First-principles data

## ZrTi2Mn (P4/mmm), (110) surface, 4.2 Å film
PBEsol results
density of electronic states g(E) within roughly 0.2 eV on either side of the Fermi level: 1.183 states/eV per atom

## FeTa₅(101) (P4/mmm), 9.1 Å slab
HSE06 results
calculated band gap: 0.00 eV